Simulation summary

## La3Sc3Zn2C2 (space group P-4m2)
PET-MAD-S 1.6 (machine-learned potential) results
volume: 22.4 Å³ per atom

## HfVSe4, nanosheet
PBE results
net spin moment: 0.00 Bohr magnetons per atom

## Ge3N4 (space group P31c), ε_[1-100] = -2.25%, uniaxial
PET-OMAD-S (machine-learned potential) results
ΔE vs. the undeformed cell: 4.463 meV atom⁻¹
σ_uniaxial (tensile > 0): -5.012 GPa

## ordered Ga0.6Al0.4P (space group R3m)
r²SCAN results
crystal density: 3.414 g/cm^3
avg. NN distance rNN: 2.362 Å
cell parameter a: 3.860 Å
lattice parameter c: 47.26 Å
⟨dNN⟩ (P site, 4-fold coordination): 2.364 Å